DFT results

Formula  Case  Method  Remark  Result
P_Si–H complex near the Si(001)/SiO2 interface  3.7 Å deep in Si, measured from interface 1  r²SCAN  one site in one model; a metastable level in HSE06; its depth differs with its charge; the same calculation in HSE06 missed its lab check  trap energy ET − EV for the +1/0 transition, referenced to the Si valence band 0.00 eV
near-interface Si dangling bond with two Si neighbours and one O neighbour in Al:HfO2/SiO2/Si(001)  0.5 Å into the silicon from its lower (001) interface with SiO2 (interface 4)  r²SCAN  one site in one model; the same calculation in HSE06 failed its lab check  trap energy ET − EV for the +1/0 transition, referenced to the Si valence band 0.00 eV
a Si vacancy near the interface of HfO2 on Si(001)  1.7 Å into the Si from interface 1, the upper (001) face of Si against HfO2, at a site bonded to 4 Si  HISS  one site in one model; a metastable level in HSE06; not converged with the cell's size; the same calculation in HSE06 missed its lab check  trap energy ET − EV for the 0/-1 transition, referenced to the Si valence band 0.74 eV
a regular Si-Si bond near the interface of Si4O5N2 on Si(001)  1.0 Å into the Si from interface 1, at a site bonded to 1 O + 3 Si  HSE  one site in one model; one charge is only metastable; this method missed its lab check  trap energy ET − EV for the +2/0 transition, referenced to the Si valence band -0.66 eV; EC − Et (+2/0, Si) 1.79 eV; E(+2/0) − EV, with EV of amorphous Si4O5N2 1.83 eV; separation between the amorphous Si4O5N2 conduction-band edge and the +2/0 trap level, EC − Et 4.17 eV
nitrogen vacancy (V_N) in the vicinity of the Si3N4/Si(001) interface  depth 0.1 Å in Si (interface 1), site coordinated by 3 Si  r²SCAN  one site in one model; the same calculation in HSE06 missed its lab check  trap energy ET − EV for the +1/0 transition, referenced to the Si valence band 0.10 eV; trap energy ET − EV for the 0/-1 transition, referenced to the Si valence band 0.55 eV